compound & case & theory & remark & q$_{IAO}$(Ga) in the ground state [e] \\
\hline
Al$_{0.25}$Ga$_{0.75}$N(0001) with an overlayer of Al$_2$O$_3$ & Ga atom (bonded to 4 N at 1.94 to 1.96 Å; 1.9 Å from the defect's centre; 1.6 Å into the Al0.25Ga0.75N from the interface at the N face (000-1) of Al0.25Ga0.75N) at an N dangling bond (backed by three Ga) (charge 0; spin moment 1 μB; 1.2 Å into the Al0.25Ga0.75N from the interface at the N face (000-1) of Al0.25Ga0.75N) in a stack & HSE & one small model of the interface; the glass has partly ordered & 0.86 \\
all-amorphous Al$_2$O$_3$-on-InGaZn$_4$O$_7$ stack & Ga atom (bonded to 3 O at 1.88 to 2.06 Å and 1 Zn at 2.38 Å; 1.7 Å from the defect's centre; 2.2 Å into the amorphous InGaZn4O7 from the interface) at an O vacancy (charge 0; 1.0 Å into the amorphous InGaZn4O7 from the interface) in a stack & HSE & one small model of the interface; includes a wider rearrangement of the stack; atoms move off their sites & 0.32 \\
Al$_2$O$_3$ on the Ga-terminated (001) face of GaSb & Ga atom (bonded to 3 O at 1.92 to 2.08 Å and 1 Sb at 2.69 Å; at the interface) in a stack & HSE & one small model of the interface & 0.73 \\